Computed values

Formula  Symmetry  System  Method  Remark  Result
BaCu2SnS4 (barium copper tin sulfide)  #152  -  HSE06+SOC  -  undoped conductivity over relaxation time (900 K) 0.00023 ×10¹⁸ per Ω m s
Cu2Ga2Se3S  #5  electrons  HSE06+SOC  -  Seebeck coefficient at 600 K (doping 1e+18 per cm³) -332 μV/K; Seebeck coefficient at 600 K (doping 1e+19 per cm³) -153 μV/K; Seebeck coefficient at 600 K (doping 1e+20 per cm³) -48 μV/K
Y6SeO12  #148  -  DFT-r2SCAN  -  highest polar longitudinal frequency 664 cm-1
AgNO3 (lunar caustic)  #160  electrons  r2SCAN+SOC  -  Seebeck coefficient at 900 K (doping 1e+18 per cm³) -667 μV/K; Seebeck coefficient at 900 K (doping 1e+19 per cm³) -469 μV/K; Seebeck coefficient at 900 K (doping 1e+20 per cm³) -276 μV/K; Seebeck coefficient at 900 K (doping 1e+21 per cm³) -113 μV/K
MgIn2TiO6  #146  -  DFT-r2SCAN  -  mean on site force constant (Mg) 159 N/m; mean on site force constant (In) 265 N/m; mean on site force constant (Ti) 331 N/m; mean on site force constant (O) 198 N/m
thortveitite-type indium digermanate  -  holes  HSE06+SOC  -  highest power factor over relaxation time (300 K) 19 ×10¹⁰ W/(m K² s); highest power factor over relaxation time (600 K) 31 ×10¹⁰ W/(m K² s); highest power factor over relaxation time (900 K) 34 ×10¹⁰ W/(m K² s)
GeSiO4  I-4  electrons  r2SCAN+SOC  -  Seebeck coefficient at 300 K (doping 1e+18 per cm³) -413 μV/K; Seebeck coefficient at 300 K (doping 1e+19 per cm³) -222 μV/K; Seebeck coefficient at 300 K (doping 1e+20 per cm³) -73 μV/K
In(TeO3)Cl  P21/c  at 600 K  r2SCAN+rVV10  -  lattice thermal conductivity (c) 3.1 W/(m K)
ZrO2  P42/nmc  electrons  HSE06+SOC  -  Seebeck coefficient at 600 K (doping 1e+18 per cm³) -578 μV/K; Seebeck coefficient at 600 K (doping 1e+19 per cm³) -381 μV/K; Seebeck coefficient at 600 K (doping 1e+20 per cm³) -195 μV/K; Seebeck coefficient at 600 K (doping 1e+21 per cm³) -92 μV/K
CrSnMoO6  #102  -  r2SCAN+U  -  rms displacement at 298 K (O, c) 0.062 Å; rms displacement at 298 K (O, perpendicular to c) 0.072 Å
La4Pd3Ag  #25  -  DFT-r2SCAN  -  phonon energy below which half of the resistivity at 77 K lies 7.6 meV
LiMgVO4  Cmcm  electrons  HSE06+SOC  -  Seebeck coefficient at 900 K (doping 1e+18 per cm³) -864 μV/K; Seebeck coefficient at 900 K (doping 1e+19 per cm³) -666 μV/K; Seebeck coefficient at 900 K (doping 1e+20 per cm³) -468 μV/K; Seebeck coefficient at 900 K (doping 1e+21 per cm³) -273 μV/K
InMo3Se3  #176  -  DFT-r2SCAN  -  nearest neighbours (Mo–Se) 2.62 Å; nearest neighbours (In–Se) 3.43 Å
Sm4N2S3  #12  T = 300 K  DFT-r2SCAN  -  median speed (heat carriers along the worst direction) 1.6 km/s; median lifetime (heat carriers along the worst direction) 23 ps
NdP3O9·3H2O  #174  -  DFT-r2SCAN  signs depend on the cell's orientation  second-harmonic coefficient (d22) -0.22 pm/V; second-harmonic coefficient (d11) -0.08 pm/V
Th(NO3)2(OH)2·2H2O  #15  holes  r2SCAN+SOC  The holes are so heavy that they may hop rather than move in bands, which the calculation assumes  highest power factor over relaxation time (300 K) 4.3 ×10¹⁰ W/(m K² s); highest power factor over relaxation time (600 K) 4.1 ×10¹⁰ W/(m K² s); highest power factor over relaxation time (900 K) 4.0 ×10¹⁰ W/(m K² s)